Calculated properties

C$_{10}$H$_{17}$Br$_2$N$_3$ (space group P2$_1$, No. 4)
functional: r2SCAN+rVV10
electron DOS effective mass: 15 mₑ
N$_c$ at 300 K: 1.5e+21 cm^-3
ΔE to next CB: 0.00 eV
effective mass of a hole (m*$_h$): 6.1 mₑ
hole density-of-states effective mass: 6.0 mₑ
valence band effective density of states N$_v$ at 300 K: 3.7e+20 cm^-3

RbTlCoO$_3$ (space group P$\bar{1}$, No. 2)
functional: r2SCAN+U
electron DOS effective mass: 0.51 mₑ
N$_c$ at 300 K: 9e+18 cm^-3
spacing of the two lowest conduction bands in the spin channel of the CBM: 1.45 eV
effective mass of a hole (m*$_h$): 11 mₑ
hole density-of-states effective mass: 12 mₑ
valence band effective density of states N$_v$ at 300 K: 1e+21 cm^-3

KTl$_2$AgF$_8$ (space group Pmmm, No. 47)
functional: DFT-r2SCAN
electron DOS effective mass: 0.52 mₑ
N$_c$ at 300 K: 9.3e+18 cm^-3
ΔE to next CB: 2.09 eV
effective mass of a hole (m*$_h$): 11 mₑ
hole density-of-states effective mass: 23 mₑ
valence band effective density of states N$_v$ at 300 K: 2.8e+21 cm^-3

AmBrCl (space group Pnma, No. 62)
functional: r2SCAN+rVV10
electron DOS effective mass: 0.37 mₑ
N$_c$ at 300 K: 5.7e+18 cm^-3
spacing of the two lowest conduction bands in the spin channel of the CBM: 0.27 eV
ΔE from CBM to opposite-spin CBM: 0.49 eV
effective mass of a hole (m*$_h$): 37 mₑ
hole density-of-states effective mass: 16 mₑ